Computed values

- LaRu4Sb12 (Im-3), r2SCAN structure: PBEsol + Boltzmann transport with a constant mean free path (remark: not checked against measurements) orbital contribution to the transverse MR ratio (3-axis avg., B·λ = 100 T·nm) 2.1 %, orbital contribution to the transverse MR ratio (3-axis avg., B·λ = 1000 T·nm) 63 %, orbital magnetoresistance with field parallel to current (average of three axes, B times mean free path = 100 T nm) 1.3 %, orbital magnetoresistance with field parallel to current (average of three axes, B times mean free path = 1000 T nm) 27 %
- iridium antimonide (IrSb) (P6_3/mmc), r2SCAN structure: HSE06 + Boltzmann transport with a constant mean free path (remark: not checked against measurements; the lattice has imaginary phonons at 295 K in one or more functionals) orbital contribution to the transverse MR ratio (3-axis avg., B·λ = 100 T·nm) 0.60 %, orbital contribution to the transverse MR ratio (3-axis avg., B·λ = 1000 T·nm) 19 %, orbital magnetoresistance with field parallel to current (average of three axes, B times mean free path = 100 T nm) 0.15 %, orbital magnetoresistance with field parallel to current (average of three axes, B times mean free path = 1000 T nm) 4.8 %
- zirconium nickel silicide (Zr2Ni3Si4) (Cmce), r2SCAN structure, axes a < c < b: PBEsol + Boltzmann transport with a constant mean free path (remark: not checked against measurements) orbital contribution to the transverse MR ratio (3-axis avg., B·λ = 100 T·nm) 2.0 %, orbital contribution to the transverse MR ratio (3-axis avg., B·λ = 1000 T·nm) 53 %, orbital magnetoresistance with field parallel to current (average of three axes, B times mean free path = 100 T nm) 0.81 %, orbital magnetoresistance with field parallel to current (average of three axes, B times mean free path = 1000 T nm) 18 %
- YCuIn intermetallic (P-62m), r2SCAN structure: r2SCAN + spin-orbit coupling + Boltzmann transport with a constant mean free path (remark: not checked against measurements) orbital contribution to the transverse MR ratio (3-axis avg., B·λ = 100 T·nm) 1.0 %, orbital contribution to the transverse MR ratio (3-axis avg., B·λ = 1000 T·nm) 32 %, orbital magnetoresistance with field parallel to current (average of three axes, B times mean free path = 100 T nm) 0.49 %, orbital magnetoresistance with field parallel to current (average of three axes, B times mean free path = 1000 T nm) 13 %
- SrHgSn intermetallic (P6_3mc), r2SCAN structure: LAK + Boltzmann transport with a constant mean free path (remark: not checked against measurements; its Fermi surface is small, so slight doping could change this greatly) orbital contribution to the transverse MR ratio (3-axis avg., B·λ = 100 T·nm) 8.0 %, orbital contribution to the transverse MR ratio (3-axis avg., B·λ = 1000 T·nm) 210 %, orbital magnetoresistance with field parallel to current (average of three axes, B times mean free path = 100 T nm) 2.6 %, orbital magnetoresistance with field parallel to current (average of three axes, B times mean free path = 1000 T nm) 24 %
- α-TiAu, r2SCAN structure: LAK + Boltzmann transport with a constant mean free path (remark: not checked against measurements) orbital contribution to the transverse MR ratio (3-axis avg., B·λ = 100 T·nm) 0.24 %, orbital contribution to the transverse MR ratio (3-axis avg., B·λ = 1000 T·nm) 15 %, orbital magnetoresistance with field parallel to current (average of three axes, B times mean free path = 100 T nm) 0.091 %, orbital magnetoresistance with field parallel to current (average of three axes, B times mean free path = 1000 T nm) 3.9 %
- L12 Pt3Ga, r2SCAN structure: r2SCAN + spin-orbit coupling + Boltzmann transport with a constant mean free path (remark: not checked against measurements; the lattice has imaginary phonons at 295 K in one or more functionals) orbital contribution to the transverse MR ratio (3-axis avg., B·λ = 100 T·nm) 0.55 %, orbital contribution to the transverse MR ratio (3-axis avg., B·λ = 1000 T·nm) 24 %, orbital magnetoresistance with field parallel to current (average of three axes, B times mean free path = 100 T nm) 0.36 %, orbital magnetoresistance with field parallel to current (average of three axes, B times mean free path = 1000 T nm) 16 %
- Pt3Al intermetallic (I4/mcm), r2SCAN structure: r2SCAN + spin-orbit coupling + Boltzmann transport with a constant mean free path (remark: not checked against measurements; the lattice has imaginary phonons at 295 K in one or more functionals) orbital contribution to the transverse MR ratio (3-axis avg., B·λ = 100 T·nm) 0.80 %, orbital contribution to the transverse MR ratio (3-axis avg., B·λ = 1000 T·nm) 28 %, orbital magnetoresistance with field parallel to current (average of three axes, B times mean free path = 100 T nm) 0.48 %, orbital magnetoresistance with field parallel to current (average of three axes, B times mean free path = 1000 T nm) 16 %
- nickel zinc germanide (Ni2Zn3Ge) (Fd-3m), r2SCAN structure: PBEsol + Boltzmann transport with a constant mean free path (remark: not checked against measurements) orbital contribution to the transverse MR ratio (3-axis avg., B·λ = 100 T·nm) 4.0 %, orbital contribution to the transverse MR ratio (3-axis avg., B·λ = 1000 T·nm) 58 %, orbital magnetoresistance with field parallel to current (average of three axes, B times mean free path = 100 T nm) 2.6 %, orbital magnetoresistance with field parallel to current (average of three axes, B times mean free path = 1000 T nm) 37 %
- Ca2MgPt2 (Immm), r2SCAN structure, axes a < b < c: r2SCAN + spin-orbit coupling + Boltzmann transport with a constant mean free path (remark: not checked against measurements) orbital contribution to the transverse MR ratio (3-axis avg., B·λ = 100 T·nm) 0.82 %, orbital contribution to the transverse MR ratio (3-axis avg., B·λ = 1000 T·nm) 28 %, orbital magnetoresistance with field parallel to current (average of three axes, B times mean free path = 100 T nm) 0.27 %, orbital magnetoresistance with field parallel to current (average of three axes, B times mean free path = 1000 T nm) 8.0 %
- Ni2GeP (Pbcm), r2SCAN structure, axes c < b < a: r2SCAN + spin-orbit coupling + Boltzmann transport with a constant mean free path (remark: not checked against measurements) orbital contribution to the transverse MR ratio (3-axis avg., B·λ = 100 T·nm) 5.5 %, orbital contribution to the transverse MR ratio (3-axis avg., B·λ = 1000 T·nm) 90 %, orbital magnetoresistance with field parallel to current (average of three axes, B times mean free path = 100 T nm) 2.4 %, orbital magnetoresistance with field parallel to current (average of three axes, B times mean free path = 1000 T nm) 28 %
- LuNiP (P63/mmc), r2SCAN structure: PBEsol + Boltzmann transport with a constant mean free path (remark: not checked against measurements) orbital contribution to the transverse MR ratio (3-axis avg., B·λ = 100 T·nm) 0.46 %, orbital contribution to the transverse MR ratio (3-axis avg., B·λ = 1000 T·nm) 13 %, orbital magnetoresistance with field parallel to current (average of three axes, B times mean free path = 100 T nm) 0.13 %, orbital magnetoresistance with field parallel to current (average of three axes, B times mean free path = 1000 T nm) 3.9 %
- calcium palladium silicide (CaPdSi) (P2_1/c), r2SCAN structure, axes b < a < c: r2SCAN + spin-orbit coupling + Boltzmann transport with a constant mean free path (remark: not checked against measurements) orbital contribution to the transverse MR ratio (3-axis avg., B·λ = 100 T·nm) 1.9 %, orbital contribution to the transverse MR ratio (3-axis avg., B·λ = 1000 T·nm) 52 %, orbital magnetoresistance with field parallel to current (average of three axes, B times mean free path = 100 T nm) 0.81 %, orbital magnetoresistance with field parallel to current (average of three axes, B times mean free path = 1000 T nm) 18 %
- tin niobium sulfide (SnNb3S6) (P6_322), r2SCAN structure: PBEsol + Boltzmann transport with a constant mean free path (remark: not checked against measurements) orbital contribution to the transverse MR ratio (3-axis avg., B·λ = 100 T·nm) 0.74 %, orbital contribution to the transverse MR ratio (3-axis avg., B·λ = 1000 T·nm) 35 %, orbital magnetoresistance with field parallel to current (average of three axes, B times mean free path = 100 T nm) 0.027 %, orbital magnetoresistance with field parallel to current (average of three axes, B times mean free path = 1000 T nm) 0.29 %
- LaRh intermetallic (Cmcm), r2SCAN structure, axes a < c < b: r2SCAN + Boltzmann transport with a constant mean free path (remark: not checked against measurements) orbital contribution to the transverse MR ratio (3-axis avg., B·λ = 100 T·nm) 2.4 %, orbital contribution to the transverse MR ratio (3-axis avg., B·λ = 1000 T·nm) 72 %, orbital magnetoresistance with field parallel to current (average of three axes, B times mean free path = 100 T nm) 1.0 %, orbital magnetoresistance with field parallel to current (average of three axes, B times mean free path = 1000 T nm) 24 %
- beta-PdBi2, r2SCAN structure: r2SCAN + Boltzmann transport with a constant mean free path (remark: not checked against measurements; without dispersion, so weakly bound layers or chains may lie too far apart; the lattice has imaginary phonons at 295 K in one or more functionals) orbital contribution to the transverse MR ratio (3-axis avg., B·λ = 100 T·nm) 1.2 %, orbital contribution to the transverse MR ratio (3-axis avg., B·λ = 1000 T·nm) 40 %, orbital magnetoresistance with field parallel to current (average of three axes, B times mean free path = 100 T nm) 0.62 %, orbital magnetoresistance with field parallel to current (average of three axes, B times mean free path = 1000 T nm) 19 %